Calculated properties

| Formula | System | Theory | Remark | Result |
|---|---|---|---|---|
| α-cristobalite SiO2(101) with 4.9 F per nm² | etch step (*O)3SiF + HF(g) → (*O)2SiF2 + *OH (HF breaking the Si-O back bond), 1.63 nm² cell | HSE06-D3(BJ)//r2SCAN+rVV10 with a ωB97M-V cluster correction | r2SCAN+rVV10 missed its lab check on barriers | activation energy from the adsorbed state 1.24 eV; E(TS) − E(separated reactants) 1.06 eV; reverse barrier height 0.91 eV; overall activation energy (maximum energy increase from any state to any subsequent state) 1.24 eV |
| 2×1-reconstructed Si0.5Ge0.5(100) surface, one F per dimer atom | etch step (*Si)2(*SiF)GeF + HF(g) → (*Si)(*SiF)GeF2 + *SiH (HF breaking the Ge-Si back bond), one Ge at the site coordinated before the step to F at 1.74 Å and Si at 2.40, 2.41 and 2.46 Å, 1.22 nm² simulation cell | RPBE//r2SCAN+rVV10 | r2SCAN+rVV10 missed its lab check on barriers; one random arrangement of the alloy | activation energy from the adsorbed state 1.74 eV; energy of the transition state relative to the isolated reactants 1.63 eV; activation energy of the reverse reaction 1.17 eV |
| β-Si3N4(0001) with 6.0 OH and 6.0 NH per nm², carrying the product of O-H* + MoCl5 → O-MoCl4* + HCl | reaction MoCl4* + H2 → MoHCl3* + HCl, 1.50 nm² cell | r2SCAN+rVV10 | not checked against measurements; the precursor's own reaction is doubtful; the slab has a lower form | activation barrier from the adsorbed state 0.97 eV; apparent barrier (transition state vs. separated reactants) 0.95 eV; ΔE, separated reactants → adsorbed products 0.62 eV; ΔEr for non-interacting reactants going to non-interacting products 0.99 eV; energy cost of desorbing the volatile by-product 0.37 eV |
| Si(100)-(2×1), with one H on each dimer atom | reaction Si-H* + Si3H8 → Si-SiH(SiH3)2* + H2, 1.18 nm² cell | rev-vdW-DF2//r2SCAN+rVV10 | r2SCAN+rVV10 missed its lab check on barriers | activation barrier from the adsorbed state 2.14 eV; apparent barrier (transition state vs. separated reactants) 1.69 eV |
| bare Cu(111) slab | reaction HfCp(OMe)3 → Hf(C5H5)(OMe)2* + OMe* (HfCp(OMe)3 = (cyclopentadienyl)trimethoxohafnium), 0.88 nm² periodic slab model | optB88-vdW//r2SCAN+rVV10 | r2SCAN+rVV10 missed its lab check on barriers; crowded by its periodic images | activation barrier from the adsorbed state 0.69 eV; apparent barrier (transition state vs. separated reactants) -0.36 eV |